Computed values

When a neutral Rh-site vacancy (site 2 of 3) in tetragonal La2HfRh4Ge3 [P-4m2, #115] (30 atoms per supercell, pure elements as reference) is calculated with vdW-DF2 (remark: doubtful: it includes the strain energy of another functional's geometry), the formation energy is 1.2 eV.
We ran r2SCAN on the (1 1 0) tetragonal Ti2TaFe surface [P4/mmm, #123] (6.3 Å thick film) and found that its work function φ is 4.3 eV.
We ran PBEsol on the (1 1 0) tetragonal Hf3Zn2 surface [P4/mmm, #123] (6.8 Å thick film) and found that its surface energy per unit area is 1.9 J m-2.
When the (1 0 0) tetragonal Ba2InO3Br surface [P4/nmm, #129] (4.2 Å thick film) is calculated with HSE06, the electron affinity is 3.2 eV.
We ran BEEF-vdW on a neutral H interstitial in In2Ga5As6Sb [Cm] (42-atom cell, from the pure elements) (remark: doubtful: it includes the strain energy of another functional's geometry) and found that its formation energy is 1.9 eV.
When the (11-20) rhombohedral rubidium monoxide surface [R-3m, #166] (8.3 Å thick film) is calculated with rVV10 (remark: doubtful: it includes the strain energy of another functional's geometry), the surface energy per unit area is 0.3 J m-2.
When the (010) surface of TaNbAu2 [Cmm2] (4.2 Å film) is calculated with PBEsol+DMFT, the largest persistent d-electron local moment in the paramagnet is 0.126 Bohr magnetons, the largest instantaneous d-shell magnetic moment is 1.761 Bohr magnetons and the effective mass enhancement is 1.052.
We ran HSE06 on the (001) surface of Sr2SiO4 [Fddd] (9.7 Å film) and found that its calculated energy band gap is 4.9 eV.